Computed values

Task: estimate the r²SCAN+rVV10 result for NiAs-type NiBi (P63/mmc).
Answer: net moment 0.00 μB/atom

Q: What does hybrid DFT (HSE06) give for marcasite lithium superoxide (No. 58)?
A: The net moment is 0.00 μB/atom.

Task: estimate the r²SCAN+rVV10 result for BiSbO2Se (No. 107).
Answer: net moment 0.00 μB/atom

Q: What does r²SCAN+rVV10 give for Cr2CuAs2 (No. 11) (remark: the magnetic order is undecided)?
A: The net moment is 0.30 μB/atom.